Compound; Space group; Case; Method; Remark; Result; measured
LaInOSe2; Aem2; -; AM05; -; V/N 23 A^3/atom; -
orthorhombic SiWZr; Fmmm; -; r2SCAN+SOC; -; density of states N(E) averaged over approximately EF ± 0.2 eV 0.585 states/eV per atom; -
monoclinic Ag3Cs2H5; C2/m; -; r2SCAN+D4; -; orientationally averaged effective hole mass (harmonic average) 1.256 m0; -
rhombohedral AsF6Tl; R-3; under biaxial strain of +3% in the (11-20) plane; PBEsol; doubtful: two programs disagree under PBEsol; frequency of the lowest Γ-point optical mode (negative values denote imaginary frequencies) 22.95 cm-1; -
monoclinic Bi4Cl4OSSe2; Cm; -; r2SCAN+D3(BJ); -; V/N 27 A^3/atom; -
orthorhombic CuNb; Cmcm; -; MACE-MPA-0 (machine-learned potential); -; frequency of the lowest Γ-point optical mode (negative values denote imaginary frequencies) 69.14 cm-1; -
monoclinic Ba2O6PbPt2Sr; Cm; under biaxial strain of +1.6% in the (010) plane; HSE06; -; "calculated smallest valence-to-conduction band gap at the same k-point 2.091 eV; strain energy 4.482 meV/atom; average in-plane stress (tensile positive) 2.590 GPa"; -
K2NiF4-type Ca2O4Si; -; +0.8% uniaxial deformation along [110]; PBEsol; -; "frequency of the lowest Γ-point optical mode (negative values denote imaginary frequencies) 186.5 cm-1; average high-frequency dielectric constant 3.798; directionally averaged long-wavelength refractive index 1.949"; unstrained Ca2O4Si (β (larnite), P21/c): refractive index = 1.715 (at 589 nm)
monoclinic BrI2Lu; P21/m; (010) biaxial strain, ε∥ = +1.5%, ε⊥ = 0; r2SCAN0; -; calculated smallest valence-to-conduction band gap at the same k-point 4.511 eV; -
antiperovskite Co3InN; -; -; r2SCAN+rVV10; -; net spin moment 0.7 Bohr magnetons per atom; -
rhombohedral GaIn4N2Sb3; R3m; -; r2SCAN; -; ΔEf 0.2 eV atom⁻¹; -
monoclinic Hg3S2Te; C2; lattice fixed to that of Cd3TeS2; r2SCAN; -; frequency of the lowest Γ-point optical mode (negative values denote imaginary frequencies) 26.20 cm-1; -
monoclinic InSbSe4; C2/m; -; optB88-vdW; -; ΔEf -0.2 eV atom⁻¹; -
trigonal F6In2Zr; P-3m1; -; r2SCAN; doubtful: it includes the strain energy of another functional's geometry; ΔEf -3.0 eV atom⁻¹; -
monoclinic Al3GaN2P2; Pm; +1.5% uniaxial deformation along [001]; r2SCAN; -; "strain energy 1.908 meV/atom; σ (uniaxial, tension positive) 2.797 GPa"; -
orthorhombic Mo2Ti; Cmmm; lattice fixed to that of TiNb2; r2SCAN; -; "⟨dNN⟩ 2.795 angstrom; avg. 1NN shell distance (Mo site) 2.893 angstrom"; -
Ca2AuN; R-3m; -; mTASK; -; me* 0.19 m0; -
tetragonal Si4Ta3; I4/mmm; -; PBEsol; without LO-TO splitting; ω_max(Γ) 365 cm-1; -
trigonal AuCu2Sn; P3m1; -; r2SCAN; -; "density of states N(E) averaged over approximately EF ± 0.2 eV 0.351 states/eV per atom; mean Fermi velocity ⟨vF⟩ 9.397 10⁵ m/s; elastic modulus C11 98.85 GPa; elastic modulus C12 97.18 GPa; elastic modulus C13 94.41 GPa; elastic modulus C33 122.9 GPa"; -
MgAl2O4; Imma; on the lattice of MgGa2O4; HSE06; -; calculated band gap 5.8 eV; -
tetragonal BCuHgS4Zn; I-4; -; PBEsol; -; me* 0.17 m0; -
NbNiSn; F-43m; at 4.5 GPa; r2SCAN+rVV10; -; V/N 17 A^3/atom; -
ZrSnO4; I-4m2; +1.6% biaxial strain in the (001) plane; TM; -; calculated smallest valence-to-conduction band gap at the same k-point 3.480 eV; -
Fe2Co; P-3m1; -1.5% biaxial strain in the (0001) plane; r2SCAN; without LO-TO splitting; ω_max(Γ) 313 cm-1; -
tetragonal Al3Ga2P5; I-4m2; lattice fixed to that of Ga2Al3As5; r2SCAN; -; frequency of the lowest Γ-point optical mode (negative values denote imaginary frequencies) 81.92 cm-1; -
tetragonal N3TaV2; P4/mmm; lattice fixed to that of TaNb2N3; LDA+SOC; -; net spin moment 0.0 Bohr magnetons per atom; -
orthorhombic MoPt2Ta; Cmmm; -; r2SCAN; -; V/N 16 A^3/atom; -
alpha-PbO2-type GeO2; -; -; HSE06; -; "cell length a 4.307 angstrom; lattice parameter b 5.316 angstrom; length of lattice vector c 4.761 angstrom; crystal density 6.375 g/cc; ⟨dNN⟩ 1.864 angstrom; shortest Ge–neighbor distance in the first coordination shell 1.864 angstrom"; GeO2 (tetragonal, P42/mnm): density = 6.24 g/cm³
D022 Al3Nb; I4/mmm; under uniaxial strain of -1.5% in the [100] direction, other dimensions fixed; HSE06; without LO-TO splitting; ω_max(Γ) 376 cm-1; -
tetragonal InNSc2Y; P4/mmm; +0.75% uniaxial deformation along [110]; HSE06; without LO-TO splitting; ω_max(Γ) 478 cm-1; -
BaSrCd2Zn2; P-3m1; on the lattice of BaSrAg2Zn2; r2SCAN; -; "⟨dNN⟩ 2.941 angstrom; avg. NN distance at the Cd site (3 neighbors) 2.676 angstrom"; -
AlTaW4; Cmmm; -; PBEsol; -; frequency of the lowest Γ-point optical mode (negative values denote imaginary frequencies) 112.3 cm-1; -